Within HSE, Sc4SbTeSeS (P2/m) is found to have a ΔHf of -1.55 eV per atom.
Within SevenNet-l3i5+D3(BJ) (machine-learned potential), SnGe3Se4S4 (P1) is found to have a ΔHf of -0.32 eV per atom.
Sc8Fe2InGa5 (I4/mmm) was studied in r2SCAN+rVV10, where its ΔHf equals -0.49 eV per atom.
Within mBEEF, Zn3V2O8 (Cmce) (remark: doubtful: it includes the strain energy of another functional's geometry) is found to have a ΔHf of -2.11 eV per atom.
Within SCAN+rVV10, Mg2Y4MnCrB2 (I4/mmm) (remark: doubtful: it includes the strain energy of another functional's geometry) is found to have a ΔHf of -0.11 eV per atom.
Within MACE-MPA-0 (machine-learned potential), Y3PtIn3Sn2 (P-62m) is found to have a ΔHf of -0.71 eV per atom.
W4Ni3 (Cm) was studied in HSE (remark: doubtful: it includes the strain energy of another functional's geometry), where its ΔHf equals 0.37 eV per atom.
Within PBEsol+D3(BJ), BaAu2GeTe4 (I222) (remark: doubtful: it includes the strain energy of another functional's geometry) is found to have a ΔHf of -0.31 eV per atom.
Within r²SCAN, Al4TeS5 (Imm2) is found to have a ΔHf of -1.14 eV per atom.
Within GGA-PBEsol, CaZn2GaAl (Imm2) is found to have a ΔHf of -0.34 eV per atom.
CaIrAl5Ga (P4mm) was studied in r²SCAN, where its ΔHf equals -0.55 eV per atom.
Within PET-OMat-S (machine-learned potential), Nb8Co12GaSiGe2 (P3m1) is found to have a ΔHf of -0.34 eV per atom.
Within GGA-PBEsol, Ca2AgN (Cmcm) is found to have a ΔHf of -0.66 eV per atom.
Within GGA-PBEsol, AuIn4Sb (R-3m) is found to have a ΔHf of -0.08 eV per atom.
La3CoBi (I4/mcm) was studied in r²SCAN, where its ΔHf equals -0.55 eV per atom.
Sr2MgGa2As4 (C2/m) was studied in WC (remark: doubtful: it includes the strain energy of another functional's geometry), where its ΔHf equals -0.75 eV per atom.
Within MS0, ordered MnSi0.5Ge1.5 (Amm2) (remark: not the ground state; doubtful: it includes the strain energy of another functional's geometry) is found to have a ΔHf of 0.03 eV per atom.
Within SevenNet-0 (machine-learned potential), BiSb3O2S4 (Cm) is found to have a ΔHf of -0.60 eV per atom.
Within HSE, Sc2AlP3 (C222) is found to have a ΔHf of -0.94 eV per atom.
CuAgBiO3 (Pc) was studied in r²SCAN, where its ΔHf equals -0.71 eV per atom.
RuIr3Pt2Ni2Si8 (Cm) was studied in N12, where its ΔHf equals -0.75 eV per atom.
Ca2Pd2Sn3Ge (Cm) was studied in PET-MAD-S 1.6 (machine-learned potential), where its ΔHf equals -0.66 eV per atom.
Within PET-MAD-S 1.6 (machine-learned potential), LuPo (Fm-3m) is found to have a ΔHf of -0.78 eV per atom.
Within r2SCAN+SOC, WIrRh (P21/m) (remark: doubtful: it includes the strain energy of another functional's geometry) is found to have a ΔHf of -0.27 eV per atom.